## LaPdCu2 (space group No. 63)
r²SCAN results
absorption of a small sphere in water (400 to 700 nm): 18 μm²/μm³
absorption of a small sphere in water (700 to 1350 nm): 5.6 μm²/μm³

## Zr4NiGe (space group No. 97)
r²SCAN results
absorption of a small sphere in water (400 to 700 nm): 17 μm²/μm³
absorption of a small sphere in water (700 to 1350 nm): 4.4 μm²/μm³

## HfAg9 (space group No. 12)
r²SCAN results
absorption of a small sphere in water (400 to 700 nm): 18 μm²/μm³
absorption of a small sphere in water (700 to 1350 nm): 4.3 μm²/μm³

## Y4PtIn3 (space group P4/mmm)
r²SCAN results
absorption of a small sphere in water (400 to 700 nm): 17 μm²/μm³
absorption of a small sphere in water (700 to 1350 nm): 6.2 μm²/μm³

## Mg6Ga2N (space group No. 225)
r²SCAN results
absorption of a small sphere in water (400 to 700 nm): 15 μm²/μm³
absorption of a small sphere in water (700 to 1350 nm): 6.1 μm²/μm³

## MgTa2Pt9 (space group No. 123)
r²SCAN results
absorption of a small sphere in water (400 to 700 nm): 6.8 μm²/μm³
absorption of a small sphere in water (700 to 1350 nm): 2.4 μm²/μm³

## La2ZrPt4Ga3 (space group No. 115)
r²SCAN results
absorption of a small sphere in water (400 to 700 nm): 19 μm²/μm³
absorption of a small sphere in water (700 to 1350 nm): 6.8 μm²/μm³

## LaRh2Ga2 (space group No. 129)
r²SCAN results
absorption of a small sphere in water (400 to 700 nm): 17 μm²/μm³
absorption of a small sphere in water (700 to 1350 nm): 5.3 μm²/μm³

## BaCu5Al2 (space group No. 71)
r²SCAN results
absorption of a small sphere in water (400 to 700 nm): 26 μm²/μm³
absorption of a small sphere in water (700 to 1350 nm): 2.7 μm²/μm³

## Sr3Sn4 (space group No. 71)
r²SCAN results
absorption of a small sphere in water (400 to 700 nm): 11 μm²/μm³
absorption of a small sphere in water (700 to 1350 nm): 9.8 μm²/μm³

## YTiN2 (space group No. 166)
r²SCAN results
absorption of a small sphere in water (400 to 700 nm): 20 μm²/μm³
absorption of a small sphere in water (700 to 1350 nm): 19 μm²/μm³

## Ca2AgIn (space group No. 123)
r²SCAN results
absorption of a small sphere in water (400 to 700 nm): 31 μm²/μm³
absorption of a small sphere in water (700 to 1350 nm): 8.7 μm²/μm³

## SrPdCuAs2 (space group P4/nmm)
r²SCAN results
absorption of a small sphere in water (400 to 700 nm): 28 μm²/μm³
absorption of a small sphere in water (700 to 1350 nm): 6.7 μm²/μm³

## Hf3Cu4Sn2 (space group No. 189)
r²SCAN results
absorption of a small sphere in water (400 to 700 nm): 13 μm²/μm³
absorption of a small sphere in water (700 to 1350 nm): 4.4 μm²/μm³

## Sc2PdSn (space group No. 11)
r²SCAN results
absorption of a small sphere in water (400 to 700 nm): 19 μm²/μm³
absorption of a small sphere in water (700 to 1350 nm): 4.7 μm²/μm³

## Cu2BS3 (space group No. 9)
r²SCAN results
absorption of a small sphere in water (400 to 700 nm): 4.8 μm²/μm³
absorption of a small sphere in water (700 to 1350 nm): 22 μm²/μm³